Computed values

formula	space group	case	method	remark	result
GaAl2Sb3	Cc	-	strained cells' stresses (r2SCAN+rVV10)	-	longitudinal modulus, as AMSET was given it 101 GPa
Ge2As2S7	P2_1/c	-	r²SCAN	-	formation energy -0.29 eV/atom
Y4As3Se	Pm-3m	-	r²SCAN	-	density 5.60 g/cm³; energy above competing phases 7 meV/atom; cohesive energy 5.37 eV/atom; states at Fermi level 0.21 per eV per atom
chalcopyrite magnesium silicon arsenide	I-42d	temperature: 300	r2SCAN+rVV10	-	lattice thermal conductivity along c at 300 K by the Boltzmann equation in r2SCAN 19.88 W/(m K)
Zr2BeBN	R3m	-	r²SCAN	-	formation energy -1.20 eV/atom
NbSe5	Cmcm	-	r2SCAN, for the best-conducting or the mean polarisation	above a zero of ε1 at 2.06 eV that is too damped to count	energy of the lowest plasmon for the best-conducting or the mean polarisation 7.59 eV
ZnSb2O6	P-31m	-	r²SCAN	-	magnetic moment 0.00 μB/atom
LiB12	I-42m	spin-orbit: if heavy	linear response in r2SCAN	-	electron-phonon coupling λ 2.62
CoBO3	R-3c	-	r2SCANh	-	formation energy -1.95 eV/atom
calcium monophosphide	P-62m	-	r²SCAN	-	shear modulus 36 GPa; Young's modulus 90 GPa
ScHf2N3	Immm	(130) surface	PBEsol	-	work function 2.18 eV
Mn2Co4AlSn	R-3m	(01-18) facet	r²SCAN	-	surface energy 2.00 J/m2
YRh2In	Fm-3m	-	r²SCAN	-	magnetic moment 0.00 μB/atom
NaC6	P6/mmm	-	r²SCAN	-	resistivity at 300 K 9.2 μΩ cm
chalcopyrite copper aluminium diselenide	I-42d	-	Boltzmann equation in the hybrid HSE06	-	share of the lattice thermal conductivity that is tunnelling between modes at 300 K by the Boltzmann equation in HSE06 2.20 %; ratio of the best direction's lattice thermal conductivity to the worst's at 300 K by the Boltzmann equation in HSE06 1.12; lattice thermal conductivity in its worst direction at 300 K by the Boltzmann equation in HSE06 5.18 W/(m K); mean width of the phonons, as a share of their frequency, at 300 K by the Boltzmann equation in HSE06 1.96 %; mean lattice thermal conductivity in HSE06 at 300 K 5.4 W/(m K)
ScMgTiB6	P6mm	-	r²SCAN	-	logarithmic mean energy of the phonons that couple 55.1 meV; product of λ and the phonons' mean square energy in r2SCAN 1029 meV²
MgAgP	F-43m	(110) facet	r²SCAN	-	surface energy 0.78 J/m2
Hg2GeTe4	I-4	-	r²SCAN	-	density 6.95 g/cm³; energy above competing phases -11 meV/atom; cohesive energy 2.13 eV/atom
YTaNb2O6	C2221	temperature: 300	r²SCAN	-	lattice thermal conductivity in its best direction at 300 K by the Boltzmann equation in r2SCAN 25.88 W/(m K); mean lattice thermal conductivity with one isotope of each element at 300 K by the Boltzmann equation in r2SCAN 20.42 W/(m K); share of the heat-carrying phonons' scattering that is by four-phonon collisions at 300 K by the Boltzmann equation in r2SCAN 2.7 %; free path beyond which half of the heat is carried at 300 K by the Boltzmann equation in r2SCAN 70.2 nm; lattice thermal conductivity along a at 300 K by the Boltzmann equation in r2SCAN 25.86 W/(m K); lattice thermal conductivity along b at 300 K by the Boltzmann equation in r2SCAN 25.88 W/(m K)
Ca3Al2TiSn2O12	I4_1/acd	-	r²SCAN	-	magnetic moment 0.00 μB/atom
TiWO5	Cm	-	r2SCAN+U	-	magnetic moment 0.00 μB/atom
Ti3Ru3AsP2	P-6	(11-21) facet	r2SCAN+rVV10	-	surface energy 1.87 J/m2
KSbO(OH)4	P-1	-	r²SCAN	-	formation energy -1.40 eV/atom
KCu2ScB2S6	P63/m	-	HSE06	without LO-TO splitting	highest zone-center phonon 849 cm-1